Task: estimate the r2SCAN+rVV10 result for Cu2WTe4 (I-42m).
Answer: bulk modulus K 26 GPa

Q: What does r2SCAN+U give for MnTi2O2(PO4)2 (P21/c)?
A: The bulk modulus K is 99 GPa.

Q: What does r2SCAN meta-GGA give for monoclinic Ta5W5Mo2 (C2/m)?
A: The bulk modulus K is 260 GPa.

Q: What does r2SCAN meta-GGA give for hexagonal Th2PbC (P63/mmc)?
A: The bulk modulus K is 87 GPa.